With ωB97X-D3(BJ), we obtain for the transition state of the gas-phase ligand exchange PtH2(CH3)Cp + SiH4 → PtH3Cp + SiH3CH3 (reaction path with 2S+1 = 1) a breaking Pt–C bond length of 2.25 Å, a Mayer bond index of the breaking Pt···C bond of 0.51, a breaking Si–H bond length of 1.82 Å, a Mayer bond index of the breaking Si···H bond of 0.41, a length of the forming Pt–H bond of 1.68 Å and a Mayer bond index for the forming Pt-H bond of 0.48.